Simulation summary

N vacancy near the interface of SiO2 on Si3N4 (model 2), a-Si₃N₄ side, 1.2 Å from interface 2, site with 3 Si nearest neighbors
functional: HISS
remark: one site in one model; a metastable level in HSE06; the same calculation in HSE06 missed its lab check
transition level above valence band of amorphous Si3N4 (0/-1): 1.90 eV